Relaxed structures from a DFT study of these cases:
- Br in place of one Ti atom in the top plane of the Si/Ti-terminated C54-TiSi2(131) surface; axes a < b < c
- Br in place of one Ti atom 2.8 Å below the Si/Ti-terminated C54-TiSi2(131) surface; axes a < b < c
- Br in place of one Ti atom 4.6 Å below the Si/Ti-terminated C54-TiSi2(131) surface; axes a < b < c

They can include metastable forms, forms that only their symmetry keeps from distorting, and reference structures, such as a clean host or a free molecule. Many lattices were held, and may come from another functional. Learned potentials proposed many of the starting structures, and made any amorphous part.

A slab (1 Br, 40 Si and 19 Ti atoms), relaxed in rev-vdW-DF2 with the first 18 atoms held:
60
Lattice="8.3057 0 0 -4.139 8.8658 0 0 0 23.3" pbc="T T F"
Si -1.577 3.965 5.5
Si 1.216 3.954 5.54
Ti 3.972 3.96 5.52
Ti -2.25 8.393 5.52
Si 0.507 8.398 5.5
Si 3.299 8.387 5.54
Si 0.493 1.588 6.075
Si 3.285 1.577 6.115
Ti 6.042 1.582 6.095
Ti -0.18 6.015 6.095
Si 2.576 6.021 6.075
Si 5.368 6.01 6.115
Ti -0.194 3.316 7.821
Si 2.562 3.321 7.801
Si 5.355 3.31 7.841
Si -0.868 7.743 7.841
Ti 1.889 7.749 7.821
Si 4.646 7.754 7.801
Si 4.609 0.957 8.322
Si -1.613 5.387 8.326
Ti 1.864 0.939 8.36
Si 7.419 0.935 8.38
Si 1.199 5.363 8.384
Ti 3.949 5.374 8.374
Si 1.191 2.656 10.128
Ti 3.964 2.672 10.116
Si 6.711 2.666 10.083
Ti -2.271 7.1 10.109
Si 0.484 7.105 10.083
Si 3.255 7.095 10.137
Si 0.446 0.292 10.643
Si 3.274 0.29 10.698
Ti 6.01 0.298 10.693
Ti -0.197 4.724 10.707
Si 2.559 4.724 10.678
Si 5.343 4.724 10.707
Ti -0.181 2.009 12.404
Si 2.565 2.031 12.393
Ti 1.829 6.458 12.412
Si 4.6 6.46 12.396
Si 5.342 1.998 12.456
Si -0.891 6.456 12.465
Ti -2.333 8.534 12.876
Si -1.608 4.045 12.984
Ti 3.947 4.082 13.008
Si 0.417 8.53 12.985
Si 1.233 4.051 13.07
Si 3.245 8.508 13.08
Si 0.399 5.891 14.597
Si 3.185 5.917 14.642
Si 1.226 1.377 14.71
Si 6.631 1.443 14.684
Ti -2.272 5.833 14.666
Ti 3.951 1.404 14.77
Ti -0.2 3.455 15.242
Si 2.516 3.527 15.25
Si -3.649 7.942 15.178
Si 5.373 3.506 15.271
Si -1.169 8.012 15.256
Br 5.599 0.406 16.743

A slab (1 Br, 40 Si and 19 Ti atoms), relaxed in rev-vdW-DF2 with the first 18 atoms held:
60
Lattice="8.3057 0 0 -4.139 8.8658 0 0 0 23.3" pbc="T T F"
Si -1.577 3.965 5.5
Si 1.216 3.954 5.54
Ti 3.972 3.96 5.52
Ti -2.25 8.393 5.52
Si 0.507 8.398 5.5
Si 3.299 8.387 5.54
Si 0.493 1.588 6.075
Si 3.285 1.577 6.115
Ti 6.042 1.582 6.095
Ti -0.18 6.015 6.095
Si 2.576 6.021 6.075
Si 5.368 6.01 6.115
Ti -0.194 3.316 7.821
Si 2.562 3.321 7.801
Si 5.355 3.31 7.841
Si -0.868 7.743 7.841
Ti 1.889 7.749 7.821
Si 4.646 7.754 7.801
Si 4.61 0.956 8.326
Si -1.612 5.39 8.321
Ti 1.867 0.94 8.363
Si 7.422 0.933 8.38
Si 1.201 5.363 8.391
Ti 3.947 5.374 8.371
Si 1.182 2.656 10.127
Ti 3.951 2.678 10.103
Si 6.708 2.667 10.082
Ti -2.268 7.1 10.104
Si 0.494 7.107 10.086
Si 3.259 7.093 10.144
Si 0.455 0.289 10.657
Si 3.279 0.296 10.708
Ti 6.015 0.299 10.704
Ti -0.209 4.726 10.681
Si 2.548 4.731 10.689
Si 5.333 4.727 10.687
Ti -0.219 2.009 12.405
Si 5.336 2.044 12.45
Si 2.558 2.063 12.374
Si -0.893 6.459 12.417
Si 4.652 6.474 12.358
Ti 1.85 6.451 12.45
Ti -2.289 8.551 12.908
Si -1.614 4.072 12.983
Si 0.42 8.537 12.962
Si 1.193 4.047 13.054
Ti 3.92 4.141 13.092
Si 3.309 8.474 13.106
Si 0.334 5.906 14.547
Si 6.61 1.463 14.571
Ti -2.273 5.859 14.646
Si 1.187 1.414 14.685
Ti 3.929 1.457 14.691
Si 3.25 6.144 14.72
Si 2.441 3.504 15.242
Ti -0.248 3.483 15.264
Si 5.314 3.54 15.333
Si -3.442 8.008 15.276
Si -0.969 8 15.283
Br 2.268 6.525 16.904

A slab (1 Br, 40 Si and 19 Ti atoms), relaxed in rev-vdW-DF2 with the first 18 atoms held:
60
Lattice="8.3057 0 0 -4.139 8.8658 0 0 0 23.3" pbc="T T F"
Si -1.577 3.965 5.5
Si 1.216 3.954 5.54
Ti 3.972 3.96 5.52
Ti -2.25 8.393 5.52
Si 0.507 8.398 5.5
Si 3.299 8.387 5.54
Si 0.493 1.588 6.075
Si 3.285 1.577 6.115
Ti 6.042 1.582 6.095
Ti -0.18 6.015 6.095
Si 2.576 6.021 6.075
Si 5.368 6.01 6.115
Ti -0.194 3.316 7.821
Si 2.562 3.321 7.801
Si 5.355 3.31 7.841
Si -0.868 7.743 7.841
Ti 1.889 7.749 7.821
Si 4.646 7.754 7.801
Si 4.609 0.956 8.326
Si -1.609 5.388 8.32
Ti 1.865 0.938 8.365
Si 7.421 0.933 8.383
Si 1.198 5.365 8.385
Ti 3.949 5.374 8.374
Si 1.174 2.657 10.125
Ti 3.96 2.674 10.115
Si 6.715 2.669 10.083
Ti -2.266 7.104 10.1
Si 0.488 7.103 10.089
Si 3.26 7.091 10.138
Si 0.451 0.285 10.669
Si 3.273 0.289 10.708
Ti 6.011 0.296 10.69
Ti -0.201 4.727 10.696
Si 2.543 4.723 10.669
Si 5.348 4.728 10.695
Ti -0.214 2.01 12.422
Si 2.541 2.038 12.38
Si 5.342 2.015 12.443
Ti 1.851 6.45 12.428
Si 4.628 6.474 12.395
Si -0.881 6.451 12.453
Ti 3.938 4.097 12.94
Ti -2.303 8.533 12.931
Si -1.624 4.064 12.995
Si 0.419 8.523 12.983
Si 1.215 4.047 13.065
Si 3.29 8.499 13.085
Si 6.576 1.474 14.586
Si 0.395 5.904 14.586
Si 1.18 1.406 14.707
Ti 3.914 1.464 14.686
Ti -2.251 5.853 14.675
Si 3.267 5.926 14.671
Si 2.565 3.615 15.214
Si 5.208 3.583 15.299
Si -3.551 7.96 15.278
Si -1.013 8.016 15.318
Ti -0.222 3.461 15.385
Br -0.181 3.37 17.767

A slab (1 Br, 40 Si and 19 Ti atoms), relaxed in rev-vdW-DF2 with the first 18 atoms held:
60
Lattice="8.3057 0 0 -4.139 8.8658 0 0 0 23.3" pbc="T T F"
Si -1.577 3.965 5.5
Si 1.216 3.954 5.54
Ti 3.972 3.96 5.52
Ti -2.25 8.393 5.52
Si 0.507 8.398 5.5
Si 3.299 8.387 5.54
Si 0.493 1.588 6.075
Si 3.285 1.577 6.115
Ti 6.042 1.582 6.095
Ti -0.18 6.015 6.095
Si 2.576 6.021 6.075
Si 5.368 6.01 6.115
Ti -0.194 3.316 7.821
Si 2.562 3.321 7.801
Si 5.355 3.31 7.841
Si -0.868 7.743 7.841
Ti 1.889 7.749 7.821
Si 4.646 7.754 7.801
Si 4.608 0.956 8.318
Si -1.608 5.39 8.327
Ti 1.862 0.941 8.367
Si 7.421 0.933 8.383
Si 1.201 5.365 8.379
Ti 3.947 5.374 8.368
Si 1.178 2.655 10.13
Ti 3.968 2.671 10.115
Si 6.713 2.663 10.093
Ti -2.272 7.101 10.115
Si 0.486 7.087 10.091
Si 3.274 7.086 10.15
Si 2.545 4.732 10.65
Si 0.447 0.302 10.663
Si 3.259 0.295 10.668
Ti 6.004 0.286 10.661
Ti -0.209 4.715 10.704
Si 5.355 4.724 10.708
Si 2.574 2.027 12.4
Ti 1.848 6.448 12.431
Si -0.869 6.47 12.427
Si 4.63 6.464 12.435
Ti -0.212 2.02 12.459
Si 5.387 1.992 12.469
Ti 3.936 4.078 12.889
Si 0.454 8.519 12.916
Ti -2.296 8.552 12.922
Si -1.63 4.158 13
Si 3.282 8.485 13.037
Si 1.249 4.024 13.057
Si 0.299 5.767 14.581
Ti 3.959 1.34 14.668
Si 6.629 1.316 14.712
Si 1.206 1.386 14.718
Si 3.215 5.811 14.66
Si 5.39 3.499 15.006
Si -3.467 7.805 15.21
Si -1.039 7.833 15.224
Ti 1.73 7.802 15.19
Si 2.744 3.491 15.273
Ti -0.241 3.381 15.403
Br -0.256 3.492 17.778

A slab (1 Br, 40 Si and 19 Ti atoms), relaxed in rev-vdW-DF2 with the first 18 atoms held:
60
Lattice="8.3057 0 0 -4.139 8.8658 0 0 0 23.3" pbc="T T F"
Si -1.577 3.965 5.5
Si 1.216 3.954 5.54
Ti 3.972 3.96 5.52
Ti -2.25 8.393 5.52
Si 0.507 8.398 5.5
Si 3.299 8.387 5.54
Si 0.493 1.588 6.075
Si 3.285 1.577 6.115
Ti 6.042 1.582 6.095
Ti -0.18 6.015 6.095
Si 2.576 6.021 6.075
Si 5.368 6.01 6.115
Ti -0.194 3.316 7.821
Si 2.562 3.321 7.801
Si 5.355 3.31 7.841
Si -0.868 7.743 7.841
Ti 1.889 7.749 7.821
Si 4.646 7.754 7.801
Si 4.606 0.959 8.317
Si -1.609 5.389 8.33
Ti 1.859 0.94 8.358
Si 7.42 0.932 8.383
Si 1.204 5.365 8.379
Ti 3.948 5.374 8.366
Si 1.188 2.654 10.128
Ti 3.973 2.672 10.122
Si 6.712 2.67 10.102
Ti -2.279 7.1 10.106
Si 0.482 7.095 10.079
Si 3.277 7.09 10.15
Si 0.449 0.308 10.657
Si 3.25 0.298 10.66
Ti 6.004 0.293 10.667
Ti -0.202 4.716 10.705
Si 2.556 4.731 10.652
Si 5.352 4.725 10.723
Si 2.577 2.026 12.389
Si -0.89 6.489 12.382
Ti 1.839 6.454 12.407
Si 4.619 6.46 12.434
Ti -0.203 2.012 12.457
Si 5.379 2.005 12.464
Ti 3.932 4.08 12.947
Si 0.447 8.527 12.915
Ti -2.302 8.552 12.915
Si 3.275 8.474 13.016
Si 1.272 4.017 13.051
Si -1.585 4.172 13.061
Si 0.291 5.79 14.503
Ti 3.947 1.33 14.669
Si 6.661 1.301 14.738
Si 1.218 1.362 14.728
Si 3.162 5.79 14.651
Si 5.406 3.379 14.956
Si -3.489 7.805 15.197
Si -1.057 7.844 15.227
Ti 1.721 7.793 15.175
Ti -0.215 3.4 15.27
Si 2.566 3.411 15.305
Br -1.88 4.283 17.075

A slab (1 Br, 40 Si and 19 Ti atoms), relaxed in rev-vdW-DF2 with the first 18 atoms held:
60
Lattice="8.3057 0 0 -4.139 8.8658 0 0 0 23.3" pbc="T T F"
Si -1.577 3.965 5.5
Si 1.216 3.954 5.54
Ti 3.972 3.96 5.52
Ti -2.25 8.393 5.52
Si 0.507 8.398 5.5
Si 3.299 8.387 5.54
Si 0.493 1.588 6.075
Si 3.285 1.577 6.115
Ti 6.042 1.582 6.095
Ti -0.18 6.015 6.095
Si 2.576 6.021 6.075
Si 5.368 6.01 6.115
Ti -0.194 3.316 7.821
Si 2.562 3.321 7.801
Si 5.355 3.31 7.841
Si -0.868 7.743 7.841
Ti 1.889 7.749 7.821
Si 4.646 7.754 7.801
Ti 1.867 0.94 8.343
Si 4.611 0.951 8.32
Si -1.607 5.392 8.32
Si 7.421 0.929 8.375
Si 1.205 5.365 8.399
Ti 3.942 5.381 8.394
Si 1.215 2.649 10.131
Ti 3.952 2.657 10.114
Si 6.713 2.677 10.082
Ti -2.291 7.108 10.077
Si 0.5 7.102 10.095
Si 3.266 7.115 10.171
Si 5.329 4.717 10.649
Si 0.474 0.314 10.651
Si 3.271 0.261 10.672
Ti 6.009 0.333 10.705
Ti -0.207 4.701 10.673
Si 2.519 4.723 10.688
Si 2.57 2.036 12.334
Si -0.922 6.494 12.347
Ti -0.246 2.052 12.389
Si 4.828 6.429 12.366
Si 5.343 2.113 12.49
Si 0.485 8.625 12.914
Si -1.546 4.153 12.986
Ti -2.254 8.528 13.032
Si 3.239 8.568 12.976
Ti 3.861 4.169 13.089
Si 1.218 3.862 13.213
Br 1.973 6.186 13.348
Si 1.139 1.427 14.693
Si 6.59 1.416 14.681
Ti 3.902 1.459 14.669
Ti -2.196 5.826 14.729
Si 4.497 7.851 15.067
Si -0.757 7.913 15.231
Ti -0.309 3.48 15.296
Si 5.269 3.547 15.265
Ti 1.894 7.815 15.251
Si 2.41 3.538 15.392
Si 3.679 5.622 15.649
Si 0.218 5.9 15.863

A slab (1 Br, 40 Si and 19 Ti atoms), relaxed in rev-vdW-DF2 with the first 18 atoms held:
60
Lattice="8.3057 0 0 -4.139 8.8658 0 0 0 23.3" pbc="T T F"
Si -1.577 3.965 5.5
Si 1.216 3.954 5.54
Ti 3.972 3.96 5.52
Ti -2.25 8.393 5.52
Si 0.507 8.398 5.5
Si 3.299 8.387 5.54
Si 0.493 1.588 6.075
Si 3.285 1.577 6.115
Ti 6.042 1.582 6.095
Ti -0.18 6.015 6.095
Si 2.576 6.021 6.075
Si 5.368 6.01 6.115
Ti -0.194 3.316 7.821
Si 2.562 3.321 7.801
Si 5.355 3.31 7.841
Si -0.868 7.743 7.841
Ti 1.889 7.749 7.821
Si 4.646 7.754 7.801
Ti 1.863 0.935 8.334
Si 4.602 0.953 8.321
Si -1.61 5.397 8.317
Si 7.426 0.93 8.368
Si 1.203 5.368 8.383
Ti 3.944 5.38 8.381
Si 1.215 2.639 10.122
Ti 3.956 2.665 10.12
Si 6.721 2.667 10.093
Ti -2.291 7.099 10.114
Si 0.486 7.098 10.096
Si 3.257 7.12 10.138
Si 0.473 0.306 10.644
Ti -0.208 4.704 10.647
Si 3.285 0.271 10.691
Ti 6.005 0.322 10.659
Si 2.493 4.744 10.67
Si 5.343 4.712 10.678
Ti -0.191 1.988 12.446
Si 2.552 2.041 12.374
Si -0.833 6.433 12.398
Si 4.768 6.417 12.401
Si 5.384 2.033 12.465
Si 3.178 8.439 12.926
Ti -2.251 8.483 12.946
Si 0.534 8.491 12.905
Si -1.556 4.121 12.955
Si 1.196 4.07 12.955
Ti 3.971 4.09 13.002
Si 2.438 6.054 13.438
Ti 3.963 1.418 14.642
Si 1.24 1.399 14.705
Si 6.651 1.351 14.754
Ti -2.17 5.88 14.753
Ti -0.177 3.504 15.122
Ti 1.768 7.735 15.104
Si 5.341 3.509 15.216
Si 4.441 7.886 15.167
Si 2.482 3.461 15.259
Si 3.658 5.594 15.468
Si -1.585 8.406 15.615
Br 0.027 5.826 16.297

A slab (1 Br, 40 Si and 19 Ti atoms), relaxed in rev-vdW-DF2 with the first 18 atoms held:
60
Lattice="8.3057 0 0 -4.139 8.8658 0 0 0 23.3" pbc="T T F"
Si -1.577 3.965 5.5
Si 1.216 3.954 5.54
Ti 3.972 3.96 5.52
Ti -2.25 8.393 5.52
Si 0.507 8.398 5.5
Si 3.299 8.387 5.54
Si 0.493 1.588 6.075
Si 3.285 1.577 6.115
Ti 6.042 1.582 6.095
Ti -0.18 6.015 6.095
Si 2.576 6.021 6.075
Si 5.368 6.01 6.115
Ti -0.194 3.316 7.821
Si 2.562 3.321 7.801
Si 5.355 3.31 7.841
Si -0.868 7.743 7.841
Ti 1.889 7.749 7.821
Si 4.646 7.754 7.801
Si 4.59 0.999 8.269
Si 1.247 5.312 8.334
Si -1.61 5.383 8.348
Si 7.425 0.933 8.405
Ti 1.865 0.952 8.396
Ti 3.963 5.364 8.386
Si 0.464 7.014 9.882
Ti 3.939 2.768 10.107
Si 3.241 7.148 10.08
Ti -2.264 7.185 10.116
Si 6.667 2.649 10.174
Si 1.184 2.726 10.151
Si 0.35 0.383 10.692
Ti -0.204 4.749 10.721
Si 2.539 4.821 10.713
Si 5.35 4.802 10.704
Si 2.926 0.462 10.773
Br 1.277 8.847 11.471
Si -1 6.5 12.341
Si 4.609 6.561 12.381
Si 2.589 2.118 12.503
Si 5.453 2.305 12.451
Ti -0.177 2.141 12.567
Ti 1.885 6.541 12.551
Ti 3.913 4.212 12.989
Si -1.583 4.264 13.047
Si 1.189 4.18 13.119
Ti -2.34 8.617 13.074
Si 3.431 8.511 13.375
Si -0.069 7.902 13.942
Si 6.469 1.493 14.532
Ti 3.939 1.517 14.715
Ti -2.168 6.014 14.768
Si 1.273 1.527 14.902
Si 3.429 5.88 14.857
Si 0.575 5.791 15.018
Ti -0.337 3.487 15.27
Si 5.195 3.711 15.315
Si 2.549 3.611 15.351
Ti 1.92 7.93 15.417
Si 4.482 8.012 15.502
Si -1.485 8.422 15.845

A slab (1 Br, 40 Si and 19 Ti atoms), relaxed in rev-vdW-DF2 with the first 18 atoms held:
60
Lattice="8.3057 0 0 -4.139 8.8658 0 0 0 23.3" pbc="T T F"
Si -1.577 3.965 5.5
Si 1.216 3.954 5.54
Ti 3.972 3.96 5.52
Ti -2.25 8.393 5.52
Si 0.507 8.398 5.5
Si 3.299 8.387 5.54
Si 0.493 1.588 6.075
Si 3.285 1.577 6.115
Ti 6.042 1.582 6.095
Ti -0.18 6.015 6.095
Si 2.576 6.021 6.075
Si 5.368 6.01 6.115
Ti -0.194 3.316 7.821
Si 2.562 3.321 7.801
Si 5.355 3.31 7.841
Si -0.868 7.743 7.841
Ti 1.889 7.749 7.821
Si 4.646 7.754 7.801
Si 4.544 0.961 8.221
Si 7.484 0.909 8.301
Si -1.604 5.406 8.344
Ti 1.869 0.949 8.357
Si 1.2 5.379 8.446
Ti 3.947 5.388 8.412
Si 6.715 2.969 9.873
Ti 3.95 2.7 10.109
Ti -2.283 7.082 10.136
Si 1.189 2.698 10.155
Si 0.568 7.219 10.185
Si 3.153 7.223 10.183
Si 0.528 0.294 10.688
Si 3.096 0.319 10.68
Si 2.565 4.783 10.718
Ti -0.184 4.787 10.76
Si 5.314 4.731 10.85
Br 5.814 1.237 11.264
Ti -0.117 2.091 12.437
Si 4.592 6.53 12.417
Si 2.632 2.09 12.455
Si -0.941 6.453 12.494
Ti 1.862 6.492 12.518
Si -1.631 4.126 13.033
Ti -2.293 8.573 13.033
Si 1.207 4.134 13.14
Ti 3.946 4.15 13.143
Si 0.282 8.431 13.172
Si 3.431 8.519 13.295
Si 6.276 1.717 14.066
Si 1.194 1.443 14.846
Ti 3.877 1.455 14.835
Ti -2.309 5.873 14.757
Si 0.375 5.944 14.827
Si 3.251 5.954 14.802
Ti 1.801 8.099 15.233
Ti -0.33 3.454 15.296
Si 2.413 3.58 15.338
Si -3.742 8.028 15.426
Si -1.009 7.985 15.412
Si 5.216 3.569 15.507
Si 6.411 1.633 16.416
